Compound, Space group, System, Functional, Remark, Surface energy [J/m²]
ThCr2Si2-type SmNi2As2, -, "(001)-oriented surface, spin polarization neglected", r2SCAN meta-GGA, -, 1.07
CsZnAuSe2 (cesium zinc gold selenide), No. 67, (010)-oriented surface, r2SCAN meta-GGA, may be polar, 0.68
A15 Mo3Ga, -, (321)-oriented surface, r2SCAN meta-GGA, -, 2.99
Sr3Pd2As3 (strontium palladium arsenide), No. 63, (001)-oriented surface, r2SCAN meta-GGA, -, 0.71
intermetallic ScW2, No. 227, (100)-oriented surface, r2SCAN meta-GGA, -, 2.58
Y5Ge6 (yttrium germanide), No. 65, (151)-oriented surface, r2SCAN meta-GGA, -, 0.90
Cs6HgO2 (cesium mercury oxide), No. 162, (21-30)-oriented surface, r2SCAN+rVV10, -, 0.20
alpha-cobaltous iodide, No. 164, (20-21)-oriented surface, r2SCAN+rVV10, -, 0.50
Sb2OSe2, P4/nmm, (001) surface, r2SCAN+rVV10, -, 0.25
LaPtSi2 (lanthanum platinum silicide), No. 63, (001)-oriented surface, r2SCAN meta-GGA, -, 1.23
AgCuHgSiS4, I-4, (001) surface, r2SCAN meta-GGA, -, 0.33
Na2ZnPtO4 (sodium zinc platinum oxide), No. 13, (100)-oriented surface, r2SCAN meta-GGA, -, 1.17
Hf6Zr3N (hafnium zirconium nitride), No. 36, (310)-oriented surface, r2SCAN meta-GGA, -, 1.98
Li2SrBr4 (lithium strontium bromide), No. 62, (111)-oriented surface, r2SCAN meta-GGA, -, 0.24
MnV2O5 (manganese vanadium oxide), No. 63, (011)-oriented surface, r2SCAN meta-GGA, -, 0.73
BaPd2S4, P21/m, (100) surface, r2SCAN+rVV10, -, 0.87
La2Cu2Al, C2/c, (021) surface, r2SCAN meta-GGA, -, 0.94
intermetallic Mn3Co3Ga2, No. 160, (12-38)-oriented surface, r2SCAN meta-GGA, -, 2.25
MgScAlO4 (magnesium scandium aluminum oxide), No. 160, (10-14)-oriented surface, r2SCAN meta-GGA, may be polar, 1.66
In3AsP2, No. 9, (33-1)-oriented surface, r2SCAN+rVV10, -, 0.79
In7Te, Fm-3m, (110) surface, r2SCAN+rVV10, -, 0.32
HoGeSi, No. 63, (111)-oriented surface, r2SCAN meta-GGA, -, 0.84
KSc5Se8 (potassium scandium selenide), No. 12, (20-1)-oriented surface, r2SCAN+rVV10, may be polar, 0.56
intermetallic LiZn3Ga, No. 63, (001)-oriented surface, r2SCAN meta-GGA, -, 0.68
TlBH4, F-43m, (210) surface, r2SCAN meta-GGA, -, 0.09
YPt3Si (yttrium platinum silicide), No. 99, (001)-oriented surface, r2SCAN meta-GGA, -, 1.47
Zn2InGaO5, P63/mmc, (10-12) surface, r2SCAN meta-GGA, -, 1.31
HoPtSb (holmium platinum antimonide), No. 216, (210)-oriented surface, r2SCAN+rVV10, -, 1.58
half-Heusler MnNiSb, -, (100)-oriented surface, r2SCAN meta-GGA, -, 1.47
calcium metastannate, No. 62, (100)-oriented surface, r2SCAN meta-GGA, -, 1.49
HgGa2GeAs4, I-42m, (103) surface, r2SCAN+rVV10, -, 0.75
Ga2AlP3 (gallium aluminum phosphide), No. 119, (101)-oriented surface, r2SCAN meta-GGA, may be polar, 1.28